formula; symmetry; case; functional; result; observed
cubic RbLiF2; Fd-3m, #227; -; PBE; total magnetic moment per atom 0.00 μ_B/atom; -
karrooite (MgTi2O5); -; -; r2SCAN+U; "modulus of rigidity 80 GPa; elastic modulus (E) 208 GPa"; Young's modulus 250 GPa (298 K)
AlBO3; I-4m2; -; PBE; total magnetic moment per atom 0.00 μ_B/atom; -
trigonal Ni2TiS3; P-3m1, #164; -; r2SCAN+rVV10; formation energy per atom -0.92 eV/atom; -
kesterite Cu2ZnGeS4; I-4, #82; -; r2SCAN+rVV10; cell volume per atom 18.3 Å³ per atom; -
tetragonal ScFe2B2; I4/mmm, #139; -; PBE; formation energy per atom -0.54 eV/atom; -
KYGeS4; P21/m; -; r2SCAN+rVV10; "D_calc 3.16 g/cm^3; formation energy ΔEcp relative to the most competing phases 11 meV per atom; cohesive energy 4.55 eV/atom"; -
orthorhombic CuMnSe2; Pna21, #33; -; r2SCAN; cell volume per atom 22.2 Å³ per atom; -
tetragonal KTcO2F; P4/mmm, #123; -; r2SCAN+rVV10; "D_calc 4.91 g/cm^3; cohesive energy 4.88 eV/atom; DOS at EF 0.208 per eV per atom"; -
rhombohedral NiMo2O7; R-3, #148; transition: Curie; r2SCAN+U fit to orders; θCW (fit to energies of magnetic configurations) 12 K; -
tetragonal HgMnV2O6; I4/mmm, #139; -; r2SCAN+U; cell volume per atom 25.6 Å³ per atom; -
cubic Fe5Co8Si3; Pm-3m, #221; -; r2SCAN; cell volume per atom 11.1 Å³ per atom; -
trigonal ScMg5Pt6Sn3; P31m, #157; -; PBE; cell volume per atom 19.5 Å³ per atom; -
tetragonal YFe4Pt2; P42/mnm, #136; -; PBEsol, harmonic; "PBEsol frequency of the lowest zone-center optical mode (imaginary given as negative) 29 cm^-1; PBEsol maximum zone-center phonon frequency without the nonanalytic term 271 cm^-1; lowest phonon frequency at cell-doubling q-points (PBEsol, negative if imaginary) 34 cm^-1; largest imaginary phonon frequency from PBEsol (shown as negative, 0 if none) 0 cm^-1; highest phonon frequency calculated with PBEsol 277 cm^-1; PBEsol mean phonon frequency ⟨ω⟩ 156 cm^-1"; -
rhombohedral Cu4AsO8; R3m, #160; -; r2SCAN; total magnetic moment per atom 0.00 μ_B/atom; -
tetragonal NiThS; P4/nmm, #129; -; r2SCAN; cell volume per atom 20.2 Å³ per atom; -